Computed values

DFT (PBEsol) run on Ir3PtNi4Si8 in Pm, neutral V_Ir (next to 4 Ir and 6 Si), 32-atom cell, from the pure elements finished: defect formation energy = 1.82 eV
MACE-MPA-0 (machine-learned potential) run on Hf3ZrSe7Te in P3m1, neutral V_Se (site 5 of 7), 36-atom cell, from the pure elements (remark: doubtful: it includes the strain energy of another functional's geometry) finished: defect formation energy = 2.81 eV
DFT (PBEsol) run on SrCa2TeO6 in R-3, neutral V_Sr, 40-atom cell, from the pure elements finished: defect formation energy = 8.13 eV
HSE06 hybrid DFT run on ordered Hf2In0.5Ga0.5 in P4/mcc, neutral In_Ga, 24-atom cell, from the pure elements (remark: doubtful: it includes the strain energy of another functional's geometry) finished: defect formation energy = 1.20 eV
r2SCAN meta-GGA run on ordered AlP0.6As0.4 in C2, neutral V_As, 30-atom cell, from the pure elements finished: defect formation energy = 4.61 eV
SevenNet-0 (machine-learned potential) run on Ti5Sn3O in P63/mcm, neutral O_i, 36-atom cell, from the pure elements finished: defect formation energy = -2.79 eV
DFT (PBEsol) run on ordered In0.25Ga0.75As in Pm, neutral As_In, 32-atom cell, from the pure elements finished: defect formation energy = 1.49 eV
DFT (PBEsol) run on BaAg2F8 in I422, neutral Ag vacancy, 33-atom cell, from the pure elements finished: defect formation energy = 6.55 eV
r2SCAN meta-GGA run on Ba5SbP2 in Fmmm, neutral V_Ba (4-fold site), 32-atom cell, from the pure elements finished: defect formation energy = 0.65 eV
DFT (PBEsol) run on Y4AsSe3 in Pm-3m, neutral V_As, 32-atom cell, from the pure elements finished: defect formation energy = 3.65 eV
SCAN+rVV10 run on B3N2P in C222, neutral P_B (next to 3 N and 1 P), 24-atom cell, from the pure elements (remark: doubtful: it includes the strain energy of another functional's geometry) finished: defect formation energy = 3.81 eV
N12 run on Y2ScZn in P4mm, neutral Sc vacancy, 32-atom cell, from the pure elements (remark: doubtful: it includes the strain energy of another functional's geometry) finished: defect formation energy = 2.21 eV
DFT (PBEsol) run on BeCd2HgTe4 in Pmm2, neutral Hg_Te (next to 2 Cd and 2 Hg), 32-atom cell, from the pure elements finished: defect formation energy = 1.54 eV
vdW-DF2 run on ThIr2Ge2 in P4/nmm, neutral Ir vacancy (5-fold site), 40-atom cell, from the pure elements (remark: doubtful: it includes the strain energy of another functional's geometry) finished: defect formation energy = 0.59 eV
DFT-LDA run on CuInGa4O8 in F-43m, neutral V_Ga, 28-atom cell, from the pure elements (remark: doubtful: it includes the strain energy of another functional's geometry) finished: defect formation energy = 5.90 eV
r2SCAN meta-GGA run on In5GaAs2Sb4 in Pm, neutral Sb interstitial, 24-atom cell, from the pure elements (remark: doubtful: it includes the strain energy of another functional's geometry) finished: defect formation energy = 1.36 eV